Computed values

the gas-phase dissociative electron attachment e⁻ + Ir(MeCp)(cod) → Ir(MeCp)⁻ + cod (cod: 1,5-cyclooctadiene) was studied in B2GP-PLYP-D3(BJ)//ωB97X-D3(BJ) (remark: not checked against measurements), where its 0 K thermochemical threshold energy equals 4.60 eV.

Within r2SCAN meta-GGA, an O atom (bonded to 3 In and 1 Ga; 3.49 Å from the defect) at interstitial H (charge -1; as a hydroxyl; nearest metals Ga at 2.3 Å, Ga at 2.6 Å, Ga at 2.7 Å, In at 2.8 Å and Ga at 3.1 Å) in amorphous indium gallium oxide with an atomic In:Ga ratio of 1:2 (remark: not checked against measurements; a learned potential made the glass; metals trap two of the electrons, and in HSE06 such forms are almost never as stable as charge +1; includes a lasting rearrangement of the glass; without the cell's charged background, about 0.2 eV higher per unit of positive charge; with the core hole its sign may differ) is found to have an initial-state ΔBE(O 1s) vs. the O mean in the defect-free film of 0.10 eV and an initial-state chemical shift of the O 1s XPS binding energy from the same atom's defect-free value of -0.37 eV.

A surface Hf atom (bonded to 6 O, and to Cl of the adsorbate; 3.2 Å below the adsorbate-free surface's top heavy atom) beside reacted SiCl4 (split into Cl3Si (on O) and Cl (on Hf)) on amorphous HfO2 with 6.7 OH per nm² (coverage 0.84 per nm²) was studied in PBEsol ΔSCF on r2SCAN+rVV10 geometries (remark: its lab check passed, but had no case like this; one small patch, and a learned potential made the glass; other products may be lower; less sure for a transition metal in a compound), where its hafnium 4f7/2 core-electron binding energy shift (ΔCEBE) from the same level in the substrate equals 0.30 eV.

Within optB88-vdW//rev-vdW-DF2, *CH3CHCHC → *CH2CHCHC + *H on NbSi2(10-12) (Si-terminated) (remark: the same calculation in rev-vdW-DF2 missed its lab check) is found to have an activation energy from the adsorbed reactant of 1.28 eV.